Calculated properties

compound  symmetry  method  net magnetization [μ_B/atom]
MnSeF  P3m1  DFT (LDA)  1.33